Computed values

(1 1 0)-oriented VOs surface (Pm3̄m), top layer VOs, then VOs | DFT-r2SCAN | moment within spheres of topmost atoms (V) 0.45 μB
CaNi2O3(O2) (Pmmn), (001) surface, ending in 2 O over Ca and O | DFT-r2SCAN | moment within spheres of topmost atoms (Ni) 0.82 μB
EuZnGe (P63/mmc), (0001) surface, ending in half a plane of Eu over ZnGe | DFT-r2SCAN | moment within spheres of topmost atoms (Eu) 6.91 μB
thiospinel CuTi2S4 (Fd-3m), (111) surface, ending in half a plane of Ti over Cu | DFT-r2SCAN | moment within spheres of topmost atoms (Ti) 0.80 μB
(1 1 0)-oriented Ba₂MnTeO₆ surface (Fm3̄m), top layer 2 O, then Ba₂MnTeO₂ | r2SCAN+U | moment within spheres of topmost atoms (Mn) 3.96 μB
NiPdO3 (R-3), (0001) surface, ending in Ni over 3 O | r2SCAN+U | moment within spheres of topmost atoms (Ni) 1.54 μB
Sc2Fe3Si (P63/mmc), (0001) surface, ending in half a plane of Si over Sc | DFT-r2SCAN | moment within spheres of topmost atoms (Fe) 2.44 μB
(1 0 0)-oriented WMo₂O₆ surface (P4₂/mnm), top layer O, then 2 O | r2SCAN+U | moment within spheres of topmost atoms (Mo) 1.45 μB
(0 1 0)-oriented BaMnO₂Se surface (Cmcm), top layer Se, then Ba | DFT-r2SCAN | moment within spheres of topmost atoms (Mn) 2.58 μB
MnCo6Al5 (Cmmm), (021) surface, ending in half a plane of Al over Co, Al, Co, Al, Co and Mn | DFT-r2SCAN | moment within spheres of topmost atoms (Mn) 3.22 μB
EuCr2As2 (I4/mmm), (101) surface, ending in As over Cr | DFT-r2SCAN | moment within spheres of topmost atoms (Cr) 3.29 μB | moment within spheres of topmost atoms (Eu) 6.76 μB
(1 0 2̄)-oriented K₂Co(CO₃)₂·4H₂O surface (P2₁/c), top layer H, then K | r2SCAN+U+rVV10 | moment within spheres of topmost atoms (Co) 2.62 μB
V₆O₁₃ (hexavanadium tridecaoxide) (Fmmm), (1 1 5) surface, top layer 5 O, then V | DFT-r2SCAN | moment within spheres of topmost atoms (V) 0.83 μB
(101̄0)-oriented ε-diiron nitride surface (P3̄1m), top layer Fe₂N, then Fe₂N and Fe₂N | DFT-r2SCAN | moment within spheres of topmost atoms (Fe) 2.33 μB
(0 1 0)-oriented Fe₁₀O₁₁ surface (P1̄), top layer O, then Fe and O | r2SCAN+U | moment within spheres of topmost atoms (Fe) 3.26 μB
KNaFeSi4O10 (P-1), (01-1) surface, ending in O over Fe | r2SCAN+U | moment within spheres of topmost atoms (Fe) 3.28 μB